Computed values

With PBEsol, we obtain for HfMoC2 (P4/mmm) a lowest optical phonon at the zone centre (negative if imaginary) of 165.0 cm⁻¹.
Calculations on Mo<sub>4</sub>SSe<sub>4</sub>Te<sub>3</sub> (P3m1) ((0001) biaxial strain, ε<sub>∥</sub> = +3%, ε<sub>⊥</sub> = 0) with r2SCAN+rVV10 yield a lowest optical phonon at the zone centre (negative if imaginary) of 14.14 cm⁻¹.
With PBE, we obtain for YIn<sub>2</sub>N<sub>3</sub> (P-3m1) (fixed YSc<sub>2</sub>N<sub>3</sub> cell) a lowest optical phonon at the zone centre (negative if imaginary) of 108.4 cm⁻¹.
Calculations on a two-dimensional (2D) nanosheet of molybdenum ditelluride (MoTe<sub>2</sub>) with LDA yield a lowest optical phonon at the zone centre (negative if imaginary) of 118.1 cm⁻¹.